Computed values

Crystal, Case, Theory, Remark, Result
clean tungsten (110) surface, "reaction MoCp2H2 → C10H11Mo* + H* (by C-H scission; MoCp2H2 = bis(cyclopentadienyl)dihydridomolybdenum) at a full inhibitor layer of bis(dimethylamino)dimethylsilane (bound by SiMe2(NMe2)2 → SiC4H12N* + C2H6N*; 1.3 per nm²), surface cell area 1.48 nm²", r2SCAN+rVV10, "an unconfirmed saddle; other bonds change too; the inhibitors move aside, over an unknown barrier", C–H distance between the reacting atoms in the transition state 1.14 Å; H–W distance between the reacting atoms in the transition state 2.75 Å; C–W distance between the reacting atoms in the transition state 2.65 Å
clean ruthenium (0001) surface, "reaction Ru(dmpd)2 → C14H21Ru* + H* (by C-H scission; Ru(dmpd)2 = bis(2,4-dimethylpentadienyl)ruthenium) at a full inhibitor layer of bis(dimethylamino)dimethylsilane (bound by SiMe2(NMe2)2 → SiC6H17N2* + ½ H2; 1.9 per nm²), less one molecule per cell,, surface cell area 1.57 nm²", r2SCAN+rVV10, "a spectator ligand has slipped on or left its metal; an unconfirmed saddle; the inhibitors move aside, over an unknown barrier", C–H distance between the reacting atoms in the transition state 1.45 Å; H–Ru distance between the reacting atoms in the transition state 1.82 Å; C–Ru distance between the reacting atoms in the transition state 2.13 Å